First-principles data

formula & space group & system & theory & remark & result \\
\hline
2H-WSe2 & P63/mmc & -1.5% biaxial strain in the (0001) plane & GFN1-xTB (tight binding) & - & energy difference ΔE with respect to the unstrained lattice 5.487 meV atom⁻¹; mean biaxial stress (tension positive) -3.192 GPa \\
nickeline (nickel arsenide) & - & - & PBE & without LO-TO splitting & highest optical phonon frequency at Γ 274 cm⁻¹ \\
MnSnO3 & R3c & +2% biaxial strain in the (0001) plane & PBEsol & - & a 5.470 Å; c lattice constant 13.77 Å; mass density 6.188 g/cm3; average nearest-neighbor distance 2.077 Å; minimum first-shell distance around Sn 2.075 Å; longest Sn–neighbour distance in the first coordination sphere 2.144 Å \\
Zn5MgO6 & R3 & (0001) plane strained biaxially by -2% & vdW-DF-cx & - & CBM effective mass 0.19 m_e \\